Simulation summary

According to r²SCAN+D3(BJ), Sn4S4SeTe3 in Pm has an average of the 6 shortest interatomic distances from the Sn site of 2.997 Å.
According to PBE+D4, Cs4ClBr3 in Cmmm (remark: doubtful) has a hole effective mass (harmonic mean over directions) of 1.536 m0.
At the GGA-PBE level, ordered Sn₀.₃₇₅Si₀.₁₂₅Ge₀.₅ in Amm2, No. 38 ([001] axis strained by +1.6%, remaining dimensions unchanged) shows an average nearest-neighbour interatomic distance of 2.580 Å, a minimum first-shell distance around Sn of 2.646 Å and a longest Sn bond length in the first coordination shell of 2.806 Å.
At the vdW-DF-cx level, a sheet of GeS₂ (-1.5% in-plane uniaxial strain perpendicular to the shortest lattice vector) shows an electron affinity of 3.8 eV.
According to GGA-PBEsol, InLu₃N₄ in C2/m, No. 12 (ordered, space group C2/m, 42% unlike pairs) has an a-axis lattice constant of 10.97 Å, a lattice parameter b of 3.334 Å, a cell length c of 5.756 Å, a density of 11.13 g cm⁻³ and an average nearest-neighbour interatomic distance of 2.334 Å.
At the GGA-PBEsol level, ordered AlP₀.₂₅As₀.₇₅ in P4̄3m, No. 215 ([001] axis strained uniaxially by -1%) shows an energy difference ΔE with respect to the unstrained lattice of 0.522 meV/atom and an applied uniaxial stress (σ > 0 for tension) of -0.721 GPa.
At the GGA-PBE level, B₂InN₂Sb in Cm, No. 8 (P = 9 GPa) shows a calculated bandgap of 0.0 eV.
According to GGA-PBE, ZnGa2S4 in I-42m has an energy relative to the I4̄ ordering of 7.189 meV/atom.
At the SevenNet-0 (machine-learned potential) level, a sheet of OSn (remark: without LO-TO splitting) shows a maximum zone-center phonon frequency (no LO-TO splitting) of 388 1/cm.
At the GGA-PBE level, ordered Sn₀.₅Ge₀.₅Se₀.₅S₁.₅ in P1, No. 1 shows a volume of 29 Å³ per atom.
At the DFT-LDA level, SrBiNO2 in I4/mcm (remark: doubtful) shows an electronic DOS in a window of about ±0.4 eV centered on the Fermi energy of 0.415 states/eV per atom.
According to DFT-LDA, NiPdSi₂ in Pmn2₁, No. 31 (under biaxial strain of +2% in the (010) plane) has a volume of 13 Å³ per atom.
According to GGA-PBE, C14 Mn₂Nb has an electronic DOS in a window of about ±0.4 eV centered on the Fermi energy of 1.470 states/eV per atom, an electron spin polarization in an energy window around EF of 0.50 % and a largest local spin magnetic moment μ_spin of 0.581 μ_B.
At the GGA-PBE level, ordered PbHf₀.₅Ti₀.₅O₃ in P4mm, No. 99 (remark: doubtful) shows an average electron effective mass of 0.94 m0.
At the GGA-PBEsol level, CaMn2PAs in P3m1 (at 4 GPa) shows an electronic DOS in a window of about ±0.2 eV centered on the Fermi energy of 0.685 states/eV per atom, an electron spin polarization in an energy window around EF of 22.43 % and a largest local spin magnetic moment μ_spin of 2.758 μ_B.
According to GGA-PBEsol, NdPd₂Si₂ in I4/mmm, No. 139 (under biaxial strain of +0.8% in the (001) plane) has an electronic DOS in a window of about ±0.2 eV centered on the Fermi energy of 1.402 states/eV per atom, an electron spin polarization in an energy window around EF of 55.40 %, a largest local spin magnetic moment μ_spin of 2.993 μ_B, an energy difference ΔE with respect to the unstrained lattice of 0.727 meV/atom and a mean in-plane normal stress in the tension-positive convention of 1.074 GPa.